* TlPbCsBr6 [P312, No. 149], (11-20) slab, 15.1 Å film: PBEsol+D3(BJ) (remark: doubtful: it includes the strain energy of another functional's geometry) surface energy 0.16 J/m2
* CsTlF2 [C2/m], (001) surface, 16.2 Å film: r2SCAN surface energy 0.21 J/m2